Simulation summary

Task: estimate the BEEF-vdW result for tetragonal Rh4AuMg3 (space group I4_1/amd).
Answer: mean density of states in a window of roughly ±0.4 eV centred on EF 0.867 states/eV per atom

Task: estimate the r2SCAN+rVV10 result for tetragonal TiW (space group P4/mmm).
Answer: mean density of states in a window of roughly ±0.4 eV centred on EF 1.472 states/eV per atom